Bi12GeO20 (I23), (110) surface, ending in half a plane of Bi over 3 O
functional: r²SCAN
energy of occupied surface states above the valence band maximum: 0.13 eV
tensile surface stress τ averaged over in-plane directions: 0.0 N/m

rubidium terbium sulfide RbTbS2 (R-3m), (10-11) surface plane, terminated by half a plane of Rb, with S beneath
functional: r²SCAN+rVV10
remark: 4f levels left out
energy of occupied surface states above the valence band maximum: 0.14 eV
tensile surface stress τ averaged over in-plane directions: 0.4 N/m

yttrium tungsten nitride YWN3 (P21/m), (10-1) surface plane, N-terminated, with Y beneath
functional: r²SCAN
energy of occupied surface states above the valence band maximum: 0.15 eV
tensile surface stress τ averaged over in-plane directions: -0.8 N/m

ordered BaSe0.8S0.2 (Immm), (105) surface plane, Ba5Se4S-terminated, with Ba5Se4S beneath
functional: r²SCAN+rVV10
energy of occupied surface states above the valence band maximum: 0.17 eV
tensile surface stress τ averaged over in-plane directions: 0.7 N/m

Ca4BiNTe (Cmcm), (101) surface plane, Ca4BiNTe-terminated, with Ca4BiNTe beneath
functional: r²SCAN+rVV10
energy of occupied surface states above the valence band maximum: 0.17 eV
tensile surface stress τ averaged over in-plane directions: 0.6 N/m

C3H12NNaO8P2 (P-1), (101) surface, ending in 2 H (out of H2O) over O, Na, H2O, H, O (out of H2O) and H
functional: r²SCAN+rVV10
energy of occupied surface states above the valence band maximum: 0.27 eV
tensile surface stress τ averaged over in-plane directions: 0.0 N/m

ZrCuSiAs-type LaMnAsO, (100) surface plane, LaMnAsO-terminated, with LaMnAsO beneath
functional: r²SCAN
energy of occupied surface states above the valence band maximum: 0.24 eV
tensile surface stress τ averaged over in-plane directions: -0.1 N/m

strontium vanadium oxide SrV2O5 (Pmmn), (001) surface plane, terminated by 2 O, with Sr beneath
functional: r²SCAN+U
energy of occupied surface states above the valence band maximum: 0.39 eV
tensile surface stress τ averaged over in-plane directions: -0.4 N/m